At the r2SCAN meta-GGA level, Ti4In2C in I41/amd shows a rigidity modulus of 74.7 GPa, an E of 188 GPa, a transverse contraction ratio of 0.26, a ρ_calc of 6.29 g/cm3, a bulk modulus under hydrostatic loading of 127 GPa and a universal anisotropy index (5G_V/G_R + K_V/K_R − 6) of 0.27.